an O dangling bond (backed by one Si) near the interface of SiO2 on the polar faces of 4H-SiC (3.3 Å into the amorphous SiO2 from interface 1, the Si face, (0001), of 4H-SiC against SiO2, total charge +1, reaction: among the atoms of O-H + H on an anion, a step that breaks Si-C, O-H and O-H and forms C-H and O-H) was studied in r²SCAN + transition-state theory with a kT/h prefactor (remark: one path at one site in one model; a more direct path may be much lower; an end point may not be fully relaxed; more than one step, with one saddle converged; the path dips below its end; the same calculation in HSE06 missed its lab check), where its decadic logarithm of the ZPVE-corrected rate constant of the reverse reaction in s⁻¹ at 125 °C equals -15.1 and its decadic logarithm of the ZPVE-corrected rate constant of the reverse reaction in s⁻¹ at 400 °C equals -3.4.
Within collision theory for hard spheres 5 Å across, MoHCl₄ + BH₃ → MoH₂Cl₃ + BH₂Cl (gas-phase ligand exchange) (remark: not checked against measurements; no saddle was found, and the real rate may be far lower; the pair may lose H2 instead) is found to have a log10 of an upper bound on the high-pressure-limit rate coefficient in cm³ molecule⁻¹ s⁻¹ at 100 °C of -9.2, a log10 of an upper bound on the high-pressure-limit rate coefficient in cm³ molecule⁻¹ s⁻¹ at 200 °C of -9.2, a log10 of an upper bound on the high-pressure-limit rate coefficient in cm³ molecule⁻¹ s⁻¹ at 300 °C of -9.1 and a log10 of an upper bound on the high-pressure-limit rate coefficient in cm³ molecule⁻¹ s⁻¹ at 400 °C of -9.1.
In diffusion by exchange with a vacancy in AlNi (space group Pm-3m) (begun from In on an Ni site and an Ni vacancy, lowest pair configuration with In relocated to an Al site) was studied in RPBE on r²SCAN geometries (remark: not checked against measurements; an upper bound; activation energies built on it missed their lab check), where its barrier to long-range 3D migration equals 2.41 eV and its highest saddle-point energy for solute jumps, relative to the most stable solute–vacancy pair equals 1.09 eV.
The reaction O-WCl4* + H2O → O-WCl3(OH)* + HCl (co-reactant's ligand exchange; following O-H* + WCl5 → O-WCl4* + HCl; the grafted W is bonded to one O and one OH of the surface) on amorphous InGaZnO4 with 6.9 OH per nm² (1.16 nm² cell) was studied in transition-state theory on HSE06-D3(BJ)//r²SCAN+rVV10 (remark: r2SCAN+rVV10 missed its lab check on barriers; a higher saddle may lie on the way; a lower path may exist; its electronic state is in doubt; one patch of a glass that a learned potential made; the barrier may be largely the molecule's release from another site; the products lie above the transition state; the reference surface relaxed to a lower form; the starting fragment isn't quite the equation's), where its log10(rate/s⁻¹) per free site from the gas at 1 Torr, 200 °C equals -3.0, its log10(rate/s⁻¹) per free site from the gas at 1 Torr, 300 °C equals -2.3, its log10(rate/s⁻¹) per free site from the gas at 1 Torr, 400 °C equals -1.8, its log10 of the surface reaction rate constant in s⁻¹, starting from the adsorbed state, at 100 °C equals -4.5, its log10 of the surface reaction rate constant in s⁻¹, starting from the adsorbed state, at 200 °C equals -0.9 and its log10 of the surface reaction rate constant in s⁻¹, starting from the adsorbed state, at 300 °C equals 1.5.
Within HSE06 on r²SCAN geometries, an O atom (bonded to 3 Ga at 1.87 to 1.98 Å) in a-GaZnO (Ga:Zn = 5:1) (quenched structure 7, no defects) (remark: such values missed their lab check; a learned potential made the glass) is found to have a ¹⁷O C_Q of 4.50 MHz.
Within ωB97M-V//r²SCAN+rVV10, the ligand transfer F* + SnCl4 → Cl* + SnFCl3, which hands Cl to a top Hf atom (originally bonded to 5 F and 3 O) on F-terminated m-HfO₂(-111) (18.3 F nm⁻²) (cell area 1.31 nm²) (remark: r2SCAN+rVV10 missed its lab check on barriers; a higher saddle may lie on the way; a lower path may exist; the saddle may be that of another motion; the starting site has a lower form; the surface is metastable, as it has a lower form) is found to have an activation barrier relative to the adsorbed state of 0.78 eV, an energy of the TS referenced to the separated reactants of 0.18 eV and a reverse reaction barrier with the products still adsorbed of 0.69 eV.
an extra Li atom in amorphous Ru46W28N26 (relaxed from the largest voids, mean over sites) was studied in r²SCAN (remark: a learned potential made the glass), where its Bader charge of Li at the saddle point of the lowest-barrier hop equals 0.84 e, its V_B(Li) at the TS of the lowest-E_a hop equals 2.6 Å3, its magnetic moment of Li at the saddle point of the lowest-barrier hop equals 0 Bohr magnetons and its minimum Li–neighbour separation at the saddle point of the most facile hop equals 1.85 Å.
One impact of a neutral 35 eV Ar atom on bare amorphous Al2O3 (incident along the normal, aimed at a point 0.1 Å from the middle of the widest gap between the top atoms, on a line that passes 0.60 Å from O 1.6 Å below the top and 1.78 Å from Al 1.7 Å below the top, slab at 0 K) was studied in PBEsol on r²SCAN geometries (remark: not checked against measurements; one trajectory, not a mean; a learned potential made the glass), where its energy of the relaxed post-impact slab and all outgoing species at rest, relative to the initial slab plus the isolated projectile equals 1.75 eV.